Computed values

AgSn2Sb3 (Cc)
functional: r2SCAN+rVV10
distance between the nearest silver and antimony atoms: 2.68 Å
distance between the nearest tin and antimony atoms: 2.80 Å

Ti4As3 (I-43d)
functional: DFT (r2SCAN)
11 component of the elastic stiffness tensor in Voigt notation: 277 GPa
12 component of the elastic stiffness tensor in Voigt notation: 73.4 GPa
44 component of the elastic stiffness tensor in Voigt notation: 64.4 GPa